DFT results

## YSc12Al3 [P4/mmm]
r2SCAN results
ΔHf: -0.15 eV per atom

## Mn2Rh4GaAl intermetallic [P4/mmm]
r2SCAN results
ΔHf: -0.76 eV per atom

## La2AgGa10 intermetallic [I4/mmm]
r2SCAN results
ΔHf: -0.45 eV per atom

## TiGa6 intermetallic [P6_3/mmc]
r2SCAN results
ΔHf: -0.23 eV per atom

## Cs2(N3)I [P4/mbm]
r2SCAN+rVV10 results
ΔHf: -0.78 eV per atom

## CrMn2Ru3 intermetallic [C2/c]
r2SCAN results
ΔHf: 0.02 eV per atom

## CaY3Zn2 intermetallic [P4/mmm]
r2SCAN results
ΔHf: -0.21 eV per atom

## scandium manganese silicide Sc2MnSi2 [C2/m]
r2SCAN results
ΔHf: -0.75 eV per atom